First-principles data

hexagonal AuYSi in P-6m2
functional: MS1
DOS within ~0.2 eV of EF: 0.485 states/eV per atom
Fermi-surface average of vF: 5.522 10⁵ m/s

hexagonal Sn3Lu5 in P6_3/mcm, Ti substituting for Lu (8-fold site), doped with 10% titanium
functional: DFT-LDA
DOS within ~0.4 eV of EF: 0.712 states/eV per atom